DFT results

Crystal, System, Theory, Result
MgF2(110), "ligand transfer F* + SiHCl(CH3)2 → Cl* + SiHF(CH3)2, which hands Cl to a top Mg atom (originally bonded to 5 F), 1.58 nm² cell", r²SCAN+rVV10, Bader charge of the reacting F atom at the transition state -0.90 e; Bader charge of the reacting Si atom at the transition state 2.90 e; Bader charge of the reacting Cl atom at the transition state -0.79 e
clean tungsten (110) surface, "reaction WF6 → WF5* + F* (dissociative adsorption), in-plane supercell area 1.13 nm²", r²SCAN+rVV10, Bader charge of the reacting F atom at the transition state -0.72 e